Calculated properties

formula & symmetry & theory & remark & formation energy [eV per atom] \\
\hline
ZrSiC2 & #26 & LAK & doubtful: it includes the strain energy of another functional's geometry & -0.2 \\
ZrCuN2 & #156 & vdW-DF3-opt1 & - & -0.7 \\
C16H16N2O4 & #2 & HSE06+D3(BJ) & doubtful: it includes the strain energy of another functional's geometry & -0.2 \\
Hg4Cd2S5Se & #156 & r²SCAN & doubtful & -0.4 \\